DFT results

crystal, symmetry, system, method, averaged surface energy E_surf [J m⁻²], average isotropic surface stress (positive = tensile) [N/m]
(1 0 1) C4Sc3 surface, "P4/mnc, No. 128", "ScC termination above ScC and C and, on the other side, C termination above C", r2SCAN, 1.61, 0.2